Q: What does rev-vdW-DF2 give for N2H4 on H-covered Ru(0001) (θ_H = 1 ML, fcc hollows) (coverage 0.99 per nm², intact)?
A: The shortest bond length between an N atom of the adsorbate and an Ru atom of the surface is 2.37 Å.